r²SCAN+rVV10 predicts that Y4SbAs2Se [P2/m] has a plasma frequency of 3.75 eV, a rms Fermi velocity of 7.78 ×10⁵ m/s, a resistivity times mean free path of 27.4 ×10⁻¹⁶ Ω m², a lowest plasma frequency of 3.67 eV, a highest plasma frequency of 3.79 eV and a resistivity times mean free path along best axis of 27.0 ×10⁻¹⁶ Ω m².

r²SCAN+rVV10 gives Y6GeTe3S2 [C2/m] a states at the Fermi level of 0.38 per eV per atom.